First-principles data

| Crystal | Case | Theory | Remark | Result |
|---|---|---|---|---|
| Si0.5Ge0.5(100) (2×1) reconstruction with one F on each atom of the dimers | etch step (*Ge)(*GeF)(*Si)SiF + HF(g) → (*Ge)(*Si)SiF2 + *GeHF (HF breaking the Si-Ge dimer bond), at a site where one Si atom starts bonded to F at 1.59, Si at 2.36, Ge at 2.39, Ge at 2.47 Å, 1.22 nm² cell | r2SCAN+rVV10 | one random arrangement of the alloy | Si-F distance at the transition state (a bond that the reaction forms) 1.91 Å; Ge-H distance at the transition state (a bond that the reaction forms) 2.17 Å; F-H distance at the transition state (a bond that the reaction breaks) 0.99 Å; Si-Ge distance at the transition state (a bond that the reaction breaks) 3.05 Å; lower bound on the transition state's imaginary frequency 300 cm-1 |
| a-SiO2 with 4.1 OH/nm² | etch step (*O)3Si(OH) + HF(g) + H2O(g) → (*O)3SiF + H2O(g) + H2O(g) (HF replacing OH, with H2O as the proton's relay), at a site where one Si atom starts bonded to O at 1.60, O at 1.63, O at 1.64, O at 1.64 Å, 1.45 nm² cell | r2SCAN+rVV10 | one patch of a glass that a learned potential made; one site of one small amorphous model; the surface is metastable, as it has a lower form | Si-F distance at the transition state (a bond that the reaction forms) 1.76 Å; O-H distance at the transition state (a bond that the reaction forms, shorter of two) 1.04 Å; O-H distance at the transition state (a bond that the reaction forms, longer of two) 1.68 Å; F-H distance at the transition state (a bond that the reaction breaks) 1.44 Å; O-H distance at the transition state (a bond that the reaction breaks) 1.01 Å; Si-O distance at the transition state (a bond that the reaction breaks) 1.70 Å |
| Si(100)-(2×1), with one F on each dimer atom | etch step (*Si)SiF3 + HF(g) → *SiH + SiF4(g) (HF breaking the last Si-Si back bond; once the site has reacted with 2 F2; Ge in place of one of the site's Si neighbours), 1.18 nm² cell | r2SCAN+rVV10 | - | Si-F distance at the transition state (a bond that the reaction forms) 2.09 Å; Si-H distance at the transition state (a bond that the reaction forms) 1.95 Å; F-H distance at the transition state (a bond that the reaction breaks) 1.07 Å; Si-Si distance at the transition state (a bond that the reaction breaks) 2.68 Å; lower bound on the transition state's imaginary frequency 397 cm-1 |
| β-Si3N4(0001) with 6.0 NH2 and 6.0 NH per nm² | etch step (*N)2(*NH)SiH + HF(g) → (*N)2SiHF···*NH2 (HF adding across the Si-N back bond (to *NH)), 1.50 nm² cell | r2SCAN+rVV10 | - | Si-F distance at the transition state (a bond that the reaction forms) 2.31 Å; N-H distance at the transition state (a bond that the reaction forms) 1.04 Å; F-H distance at the transition state (a bond that the reaction breaks) 1.69 Å; lower bound on the transition state's imaginary frequency 202 cm-1 |